Simulation summary

| Formula | Space group | Case | Theory | Remark | Result |
|---|---|---|---|---|---|
| the reaction CF2C(O)CHC(CF3)O* → CF3C(O)CHC(CF)O* + F* on Ru(0001) | - | - | r2SCAN+rVV10//rev-vdW-DF2 | the same calculation in rev-vdW-DF2 missed its lab check | transition-state energy relative to the adsorbed reactant 0.43 eV |
| a-HfO2 with an OH site density of 6.7 sites/nm² | - | reaction O-H* + Ti(NMe2)4 → O-Ti(NMe2)3* + HNMe2 (Ti(NMe2)4 = tetrakis(dimethylamido)titanium), 1.19 nm² periodic slab model | r2SCAN+rVV10 | one patch of a glass that a learned potential made; other bonds change too | interatomic distance across the newly formed Ti–O bond in the relaxed product 1.83 angstrom |
| one Hf atom filling a single Si vacancy 0.6 Å beneath the Co/Si-terminated (100) facet of CoSi | - | - | rev-vdW-DF2 | this method missed its lab check on pure metals | impurity segregation energy, E(this site) − E(same site type 4.4 Å deep) -0.78 eV |
| a (100) superlattice of rutile TiO2 and GeO2 | - | 3 and 1 cation planes in turn, stress-free, space group P2/m, the ideal rutile cell's axes | DFT-LDA | not checked against measurements | cell parameter a 4.523 angstrom; b lattice parameter 4.517 angstrom; unit-cell edge length c 2.898 angstrom; volume per formula unit 29.61 Å^3; largest absolute difference between a cell angle and 90° 0.2 deg |
| bare Mo(110) surface | - | tricarbonyl(cycloheptatriene)molybdenum adsorbed on a full inhibitor layer of ethanol (bound by EtOH → C2H5O* + ½ H2; 5.9 per nm²), in-plane cell area 1.54 nm², pressure of the gas 10 Pa | transition-state theory on optB88-vdW//r2SCAN+rVV10 | not checked against measurements; it binds more strongly between the inhibitors; with estimated vibrations | log10 θ_mol,eq (fractional, non-reactive) at 250 °C -7.7 |
| a free-standing (0001) film of 2 cation layers cut from wurtzite (P63mc) GaN | - | 2×2 cell, with 3 × (F⁻ added on the positive face and H⁺ added on the negative face) per 35 Å² cell | one-shot HSE06 on r2SCAN+rVV10 orbitals and geometries | not checked against measurements; sensitive to the arrangement of H; the k-mesh can miss a band edge | ionization energy at the positive polar face 7.74 eV; ionisation energy I of the surface with negative bound charge 4.81 eV; electron affinity χ of the positively poled surface 4.45 eV; electron affinity of the negative polar surface 1.53 eV; calculated electronic band gap (counting any surface states) 3.28 eV |
| 4H-SiC | P63mc | P on C's site next to interstitial C, 4H polytype, charge +1, C1 symmetry | r²SCAN | - | C–C bond length at the defect 1.481 angstrom; total magnetic moment (spin contribution) 0 μB |
| hydroxylated rutile SnO2(110), with 4.7 terminal OH and 4.7 bridging OH per nm² | - | Si atom (in C3H9Si; bonded to 3 C, and to O of the surface) of the adsorbed product of the step O-H* + SiMe3(NMe2) → O-SiMe3* + HNMe2, surface concentration Γ = 0.78 nm⁻² | PBEsol ΔSCF on r2SCAN+rVV10 geometries | its lab check passed, but had no case like this; the product may have lower forms | E_B(Si 2p3/2) (adsorbate-free surface E_vac = 0, calibrated to one experimental line) 105.38 eV |
| cubic platinum | No. 225 | self-supporting film (orientation (111), thickness 2.26 nm), thickness 10 ML, temperature 300 K, current direction [1-21] | PBEsol + non-self-consistent spin-orbit coupling | not checked against measurements | ballistic conductance per unit width for a Fermi level shift of -0.2 eV 45.3 G₀/nm; ballistic conductance per unit width for a Fermi level shift of -0.1 eV 47.5 G₀/nm; ballistic conductance per unit width for a Fermi level shift of +0.1 eV 38.0 G₀/nm; ballistic conductance per unit width for a Fermi level shift of +0.2 eV 34.8 G₀/nm |
| TiN(100) (clean surface) | - | reaction MoOF4 → MoF4* + O*, in-plane cell area 1.16 nm², pressure of the gas 10 Pa | transition-state theory on r2SCAN+rVV10 | this method missed its lab check on sticking probabilities; the product can fall back, so it assumes a further step that takes 1 s; with estimated vibrations | lg(r_net / s⁻¹) per site, competing pathways excluded, T = 150 °C -12.9; lg(r_net / s⁻¹) per site, competing pathways excluded, T = 250 °C -8.2; lg(r_net / s⁻¹) per site, competing pathways excluded, T = 350 °C -6.4; lg(r_net / s⁻¹) per site, competing pathways excluded, T = 450 °C -5.5 |
| zinc blende boron nitride | - | V_B–V_N pair, most stable geometry for each charge state | HSE | it may have changed its form; not checked against measurements | E_f(ε) − E_f(0) for charge state q = -1 with E_F at the VBM, biaxial strain ε = -2% in the (001) plane, most favorable orientation -392 meV |
| F + I system (two neutral atoms in free space) | - | lowest-lying state found, central collision (b = 0), energy in the centre-of-mass frame | scalar-relativistic CCSD(T) | not checked against measurements | r_min at 1 eV 1.513 angstrom; r_min at 3 eV 1.454 angstrom; r_min at 10 eV 1.330 angstrom; r_min at 30 eV 1.164 angstrom; r_min at 100 eV 0.946 angstrom; r_min at 300 eV 0.717 angstrom |
| a-Si2N2O with NH2, OH and NH surface densities of 1.7, 3.4 and 3.4 nm⁻² | - | band of the Si-O stretch of OH bonded to Si (mixed with the motion of the slab's own bonds; the higher in wavenumber of 2 such; 3 modes per cell), slab model with a cell area of 1.2 nm² | rev-vdW-DF2 | such values missed their lab check in r2SCAN+rVV10; one small patch, and a learned potential made the glass | intensity-weighted band centre (harmonic) 938 cm-1 |
| Ir(111), with a quarter layer of O in fcc hollows (2×2) | - | etch step HF(g) → F (on 1 Ir) + H (on 1 O) (HF splitting its H-F bond, starting over Ir and O), in-plane supercell area: 1.02 nm2 | r2SCAN+rVV10 | - | ZPE(TS) − ZPE(adsorbed state) -0.06 eV; ZPE(TS) − ZPE(separated reactants) 0.00 eV; zero-point correction to the adsorption energy before reaction 0.06 eV; change in zero-point energy from the separated reactants to the product 0.11 eV |
| one Ru atom filling a single Sc vacancy 0.2 Å beneath the Al/Sc-terminated (111) facet of Al3Sc | - | - | BEEF-vdW on rescaled rev-vdW-DF2 geometries | the same calculation in rev-vdW-DF2 missed its lab check on pure metals | Ru_Sc defect formation energy with chemical potentials from solid Ru and solid Sc 0.31 eV; impurity segregation energy, E(this site) − E(same site type 4.9 Å deep) -1.11 eV |
| gas-phase reaction Al(CH3CH(CH3)O)(CH3)2 + Si(OH)2(OSiH3)2 → Al(OSi(OH)(OSiH3)2)(CH3CH(CH3)O)(CH3) + CH4 | - | second reactant: a molecular model of a geminal silanol; surface modeled: silica | ωB97X-D3(BJ) | - | entropy of the singlet transition state relative to the separated reactants at 298 K and 1 bar -245.0 J/(mol K); zero-point energy of the singlet transition state relative to the separated reactants 1.3 kJ mol⁻¹ |